Simulation summary

We ran TASK on r2SCAN geometries on selenium-doped In2O3 (Ia-3) containing 4.8×10²⁰ cm⁻³ of substitutional Se_O (1.04% of that sublattice) (non-SOC calculation, ordered array of neutral impurities, host at its undoped r2SCAN lattice constants) (remark: not checked against measurements) and found that its calculated mean energy of the third-lowest impurity band in the gap (above the valence band edge) is 0.73 eV, its calculated bottom of the third-lowest impurity band in the gap (above the valence band edge) is 0.72 eV, its calculated top of the third-lowest impurity band in the gap (above the valence band edge) is 0.750 eV, its filling of the third-lowest impurity band in the gap is 100 %, its share on Se of the third-lowest impurity band in the gap is 30 % and its share on Se's neighbors of the third-lowest impurity band in the gap is 7 %.

When Ti-doped 4H-SiC (P6₃mc, 3.0×10²¹ cm⁻³, 6.25% of C sites substituted) (uncharged dopants in a regular array, each on a quasi-cubic site next to 4 silicon atoms, r2SCAN lattice as before doping, mirror-only site symmetry, SOC ignored) is calculated with TASK on r2SCAN geometries (remark: not checked against measurements; the structure may be peculiar to so small a cell), the calculated mean energy of the third-lowest impurity band in the gap (above the valence band edge) is 2.40 eV, the calculated bottom of the third-lowest impurity band in the gap (above the valence band edge) is 1.95 eV, the calculated top of the third-lowest impurity band in the gap (above the valence band edge) is 2.77 eV, the filling of the third-lowest impurity band in the gap is 100 %, the share on Ti of the third-lowest impurity band in the gap is 56 % and the share on Ti's neighbors of the third-lowest impurity band in the gap is 19 %.